Simulation summary

Task: estimate the r²SCAN+rVV10 result for Rh5AgIn4 [P4/mmm, no. 123].
Answer: ΔHf -0.38 eV per atom

Q: What does r2SCAN give for Ta2CoAl3 [P63/mmc, no. 194]?
A: The ΔHf is -0.43 eV per atom.

Task: estimate the r²SCAN-L result for Pd3Si4 [C2/m, no. 12] (remark: doubtful: it includes the strain energy of another functional's geometry).
Answer: ΔHf -0.19 eV per atom

Task: estimate the r²SCAN-L result for CaAg2GeS4 [I222] (remark: doubtful: it includes the strain energy of another functional's geometry).
Answer: ΔHf -0.80 eV per atom

Q: What does PET-OMAD-S (machine-learned potential) give for AgIn4 [I4/m, no. 87]?
A: The ΔHf is 0.04 eV per atom.

Q: What does GAM give for BaPbMgF6 [Cmcm, no. 63] (remark: doubtful: it includes the strain energy of another functional's geometry)?
A: The ΔHf is -3.28 eV per atom.

Task: estimate the HSE06 result for Au3Ag [P63/mmc] (remark: doubtful: it includes the strain energy of another functional's geometry).
Answer: ΔHf -0.03 eV per atom

Q: What does WC give for Ca2CdPAs [Cmc21] (remark: doubtful: it includes the strain energy of another functional's geometry)?
A: The ΔHf is -0.96 eV per atom.

Task: estimate the r2SCAN result for FeRhCoGa [F-43m, no. 216].
Answer: ΔHf -0.41 eV per atom

Task: estimate the r²SCAN+D3(BJ) result for SrZnSi [P63/mmc].
Answer: ΔHf -0.53 eV per atom

Task: estimate the r2SCAN result for Pt2AgSe3 [P-3m1].
Answer: ΔHf -0.38 eV per atom

Task: estimate the PBEsol result for RuCu6Ni2 [Immm].
Answer: ΔHf 0.16 eV per atom

Q: What does PET-OMat-S (machine-learned potential) give for Zr5FePt2 [Pbam]?
A: The ΔHf is -0.60 eV per atom.

Task: estimate the TPSS result for Al2Ge2O7 [Fd-3m, no. 227] (remark: doubtful: it includes the strain energy of another functional's geometry).
Answer: ΔHf -1.99 eV per atom

Task: estimate the SevenNet-l3i5 (machine-learned potential) result for VMn2Zn [P4/mmm, no. 123] (remark: doubtful: it relaxed to a cell whose proportions differ from the given one's by over 8%).
Answer: ΔHf -0.11 eV per atom

Task: estimate the r²SCAN+D3(BJ) result for In3GaTe2S2 [Pm, no. 6].
Answer: ΔHf -0.51 eV per atom

Task: estimate the mBEEF result for La2CoAg [P21/m, no. 11] (remark: doubtful: it includes the strain energy of another functional's geometry).
Answer: ΔHf -0.21 eV per atom

Task: estimate the HSE06 result for Ag2CdGeS4 [Pna21, no. 33].
Answer: ΔHf -0.46 eV per atom

Task: estimate the r2SCAN result for LuPd3Au [Cm, no. 8].
Answer: ΔHf -0.70 eV per atom

Task: estimate the rev-vdW-DF2 result for AuN2Se [P-1, no. 2].
Answer: ΔHf 0.00 eV per atom

Task: estimate the HSE06 result for CaPbCu2As2F2 [Imma].
Answer: ΔHf -1.33 eV per atom

Task: estimate the HSE06 result for Ga2GeTe [I-42d, no. 122].
Answer: ΔHf -0.25 eV per atom

Q: What does PBEsol give for Ta3Mo [Pmma, no. 51]?
A: The ΔHf is -0.10 eV per atom.

Q: What does r2SCAN give for Cs2WOBrCl4 [I4mm]?
A: The ΔHf is -1.79 eV per atom.